{"formula": "Si(100)-(2×1):H surface (initially one H per dimer atom) with HCl added at a coverage of 2.5 nm⁻²", "case": "recoil ejection of Cl from the surface, outermost Cl coordinated to 1 Si of the surface, kicked straight out along the normal, lateral cell area 1.18 nm², 0 K", "xc": "r2SCAN+rVV10 on r2SCAN geometries", "remark": "the same calculation in r2SCAN missed its lab check on differences between elements' cohesive energies", "rigid dissociation energy for loss of neutral Cl (no atoms relaxed) [eV]": 4.59}